## Y6Mg3O2N2H2Se6 (space group P-1)
DFT-r2SCAN results
calculated density: 4.88 g/cc
formation energy with respect to competing phases: 34 meV per atom
cohesive energy: 5.15 eV atom⁻¹